First-principles data

film of R-3m Ti$_{5}$Al$_{2}$C$_{3}$(0001) on Pmc2$_{1}$ InGaN$_{2}$(100) [wurtzite (11-20)] | r²SCAN+rVV10 (remark: this method failed a lab check: work of separation) | work of separation 4.25 J/m²
film of Pm-3m PrMg(100) on Cmcm VB(001) | r²SCAN+rVV10 | work of separation 2.98 J/m² | shortest distance across 2.51 Å | contact potential -1.48 eV
Cmcm HfSi2(010) on F-43m CdS(100) | r²SCAN+rVV10 with HSE06 band edges (remark: this method failed a lab check: a barrier's change between two metals on one substrate) | electron barrier 0.85 eV | hole barrier 1.26 eV
Ga$_{2}$O$_{3}$(100) (β-gallia structure) covered by La(111) | r²SCAN+rVV10 (remark: this method failed its lab check) | work of separation 1.53 J/m² | work of adhesion (at most twice the metal's surface energy) 1.53 J/m²